Computed values

(101) face of α-cristobalite (SiO<sub>2</sub>) bearing 4.9 single silanols (≡Si–OH) per square nanometre, reaction O-BBr2* + H2O → O-BBr(OH)* + HBr (co-reactant's ligand exchange; following O-H* + BBr3 → O-BBr2* + HBr; the grafted B is bonded to one O of the surface), 1.63 nm² cell by transition-state theory on HSE06-D3(BJ)//r2SCAN+rVV10 with a CCSD(T) cluster correction (remark: r2SCAN+rVV10 missed its lab check on barriers) → log10 of the rate of crossing the barrier in s⁻¹ (from the gas at 1 Torr, per free site, 300 °C) 4.7, log10 of the rate of crossing the barrier in s⁻¹ (from the gas at 1 Torr, per free site, 400 °C) 4.1, log10 of the rate constant of crossing the barrier in s⁻¹ (from the adsorbed state, 100 °C) 5.6, log10 of the rate constant of crossing the barrier in s⁻¹ (from the adsorbed state, 200 °C) 7.1, log10 of the rate constant of crossing the barrier in s⁻¹ (from the adsorbed state, 300 °C) 8.1, log10 of the rate constant of crossing the barrier in s⁻¹ (from the adsorbed state, 400 °C) 8.8